Within r²SCAN, the interstitial-interstitial H–O complex in cobalt (Fm-3m) (separated by 3.56 Å, 1 host atom adjacent to both, 6 Co around H, 6 Co around O, 108-site supercell) is found to have a change in the relaxation volume on pairing of 0.0 Å³, a largest displacement of a host atom of 0.18 Å, a Bader charge of H of -0.32 e, a shortest H-Co distance of 1.68 Å, a Bader charge of O of -1.16 e and a shortest O-Co distance of 1.88 Å.
The reaction Si-O + H2S → Si-SH + H-O of one molecule with one Si-O bond in amorphous silicon oxycarbide with 9% C and no H (modelled as Si42C10O64) (at one 1.67 Å bond picked as typical, with the attacked Si bonded to 3 O and 1 C, and the leaving O to 2 Si at an angle of 131° to the bond) was studied in r2SCAN on r2SCAN+rVV10 geometries (remark: the same calculation in r2SCAN+rVV10 missed its lab check on reaction energies; the glass is a bond-switching model), where its reaction energy (from the free gas and the empty glass, negative if favourable) equals 1.58 eV.
a Si dangling bond (backed by two Si and one Ge) with added F near the interface of SiO2 on Si0.5Ge0.5(001) strained to Si (0.8 Å into the Si0.5Ge0.5 from interface 2) was studied in HSE (remark: one site in one model; the site was built around H, so may be tight; a lower structure may be missing; not checked against measurements), where its passivation reaction energy (negative if exothermic) exchanging atoms with F2 molecules (Fermi level at mid-gap of Si0.5Ge0.5) equals -4.73 eV and its passivation reaction energy (negative if exothermic) from HF, releasing 1/2 H2 (Fermi level at mid-gap of Si0.5Ge0.5) equals -1.82 eV.
CuH(acac)(NH2) formation from Cu(acac) and NH3 via gas-phase oxidative addition (acac: acetylacetonate) was studied in r2SCAN-D4 on a saddle from the learned potential OrbMol-v2 (remark: not checked against measurements; DFT didn't confirm this saddle), where its transition-state electronic energy relative to the separated reactants (singlet path) equals 20.7 kJ/mol.
Within r2SCAN on HSE06 geometries, a substitutional fluorine impurity at the oxygen site next to a substitutional lanthanum impurity at the aluminum site in corundum (alumina) (charge 0, spin 1/2, about C1 symmetry, nucleus: F with 1 Al at 1.75 Å and 1 La at 2.22 Å, part of the defect, 2.72 Å from the atom with the most spin) (remark: this charge is never the stable one) is found to have a net spin on the atom (in its Voronoi cell) of 0.123 electrons.
Within PBE0-D3(BJ)/SMD//B3LYP-D4, Si–Ge bond cleavage in SiH(GeH3)(OH)-GeH3 (a cluster model of SiGe) by aqueous F⁻ in the presence of NH4⁺ (3 additional explicit water molecules, 1 M preassociated etchant, associative pathway) (remark: this method missed its lab check; no saddle was found, so a constrained structure stands in for it) is found to have a Gibbs energy of the first transition state relative to the separated reactants (Si-F forms, 25 °C) of 35.9 kJ/mol.
Within harmonic transition-state theory on RPBE//rev-vdW-DF2, the reaction Rh(cod)(Cp)* → Rh(cod)* + (Cp)* on Rh(211) precovered with 7.9 NH per nm² (1.78 nm² cell, cod: 1,5-cyclooctadiene) (remark: may be too fast, as any rise to the separated fragments isn't counted; the reactant is unbound in this method, so this means little) is found to have a log10 of the forward rate constant in s⁻¹ (200 °C) of -25.4, a log10 of the forward rate constant in s⁻¹ (300 °C) of -18.8 and a log10 of the forward rate constant in s⁻¹ (400 °C) of -14.2.
Within r²SCAN, InAs (F-43m) (in uniaxial strain normal to (110), lateral lattice held) is found to have a true tensile stress (at 18% tensile strain) of 10.7 GPa, a true tensile stress (at 21% tensile strain) of 11.2 GPa, a true tensile stress (at 24% tensile strain) of 11.3 GPa, a true tensile stress (at 27% tensile strain) of 11.3 GPa and a true tensile stress (at 30% tensile strain) of 11.1 GPa.